DFT results

gas-phase DEA channel IrI(CO)3 + e⁻ → IrI(CO)2⁻ + CO
functional: ωB97M-V//ωB97X-D3(BJ)
remark: not checked against measurements
thermochemical onset at 0 K: -0.63 eV